Crystal & Space group & Case & Theory & Remark & Result & experiment \\
\hline
sulfur dioxide & Aea2 & +2% [010] uniaxial strain, lateral dimensions fixed & PBEsol+D3(BJ) & - & hole mass (harmonic mean over directions) 1.732 m_e; uniaxial stress, positive in tension 0.616 GPa & - \\
ordered LuMo$_{0.5}$W$_{0.5}$N$_3$ & R3 & - & DD-r2SCANH & - & calculated smallest direct gap 2.294 eV; median energy of the optical transitions 4.510 eV & - \\
Ti$_3$Ru$_2$Ga$_3$ & P$\bar{6}$2m & - & WC & - & density of states within about 0.2 eV of the Fermi level 0.693 states/eV per atom & - \\
YLuN2 & P-3m1 & at 12 GPa & HSE & - & calculated band gap 0.82 eV & - \\
MnPd & P4/mmm & under biaxial strain of +3% in the (001) plane, other dimensions fixed & r²SCAN & not the ground state & density of states within about 0.2 eV of the Fermi level 0.486 states/eV per atom; mean Fermi velocity 6.282 10⁵ m/s; spin polarisation near the Fermi level -36.03 %; largest spin moment on one atom 4.194 μB; energy relative to the unstrained cell 24.15 meV/atom; mean in-plane stress, positive in tension 7.346 GPa & unstrained MnPd (CuAuI type, P4/mmm): ordered moment = 4.4 μB (for Mn, 298 K, neutron diffraction) \\
rhombohedral bismuth selenide & - & uniaxially strained by +3% along [1$\bar{1}$00] & r2SCAN+D3(BJ) & - & energy relative to the unstrained cell 5.201 meV/atom; uniaxial stress, positive in tension 1.953 GPa & - \\
C$_7$H$_3$ClN$_2$O$_2$ & P$\bar{1}$ & under biaxial strain of +2.25% in the (001) plane & r2SCAN+D3(BJ) & - & calculated smallest direct gap 2.912 eV & - \\
ordered Mg$_{0.5}$Cd$_{0.5}$S$_{0.5}$Se$_{0.5}$ & R3m & +1.5% [0001] uniaxial strain, lateral dimensions fixed & r²SCAN & - & calculated smallest direct gap 1.690 eV & - \\
NaSbTe$_2$ & Amm2 & P1 chemical order, 50% hetero-pairs & r²SCAN & - & volume 31.8 Å³/atom & - \\
bromine & C2/m & under 2 GPa & HISS & - & calculated band gap 1.50 eV & - \\
bismuth niobate & C2/c & under biaxial strain of +1.5% in the (010) plane, other dimensions fixed & HSE & - & mean distance to the nearest neighbour 1.974 Å; shortest distance from O to its first shell of neighbours 1.866 Å; longest distance from O to its first shell of neighbours 1.920 Å & - \\
HgMg2Zn2SeTe4 & Cm & -1% biaxial strain in the (010) plane & r²SCAN & - & mean electron mass 0.12 m_e & - \\
stillwellite-type SrBPO5 & P3221 & - & r²SCAN & - & median energy of the optical transitions 13.95 eV & - \\
Au$_3$Al & I4/mcm & - & EAM (force field) & doubtful: it relaxed to a cell whose proportions differ from the given one's by over 8% & volume 17.0 Å³/atom & - \\
SnSi8C & R3m & at 9 GPa & GGA-PBEsol & - & calculated band gap 0.00 eV & - \\
Ti$_2$WAl$_2$ & C2/m & - & HSE & - & density of states within about 0.2 eV of the Fermi level 0.463 states/eV per atom & - \\